At the LDA level, the (0 0 1) face of anosovite-type Ta$_3$N$_5$ (film 10.2 angstroms in thickness) (remark: doubtful: it includes the strain energy of another functional's geometry) shows a specific surface energy of 2.17 J m-2.

According to MACE-MPA-0+D3(BJ) (machine-learned potential), the (11-20) face of In$_5$As$_3$Sb$_2$ [R3m] (film 8.9 angstroms in thickness) has a specific surface energy of 0.58 J m-2.

At the PET-MAD-S 1.6 (machine-learned potential) level, the (1 0 0) face of In$_5$PAs$_4$ [I-4m2] (film 6.4 angstroms in thickness) shows a specific surface energy of 0.66 J m-2.

According to PBE, the (100) surface of PdNiGe2 [Pmn21] (5.3 Å film) (remark: doubtful: it includes the strain energy of another functional's geometry) has a specific surface energy of 1.16 J m-2.